First-principles data

1. KBH4 (space group P42/nmc): rev-vdW-DF2 calculated VBM–CBM gap 5.94 eV
2. LiBa4Ta3O12 (space group P6_3mc, hexagonal): B3LYP calculated VBM–CBM gap 5.03 eV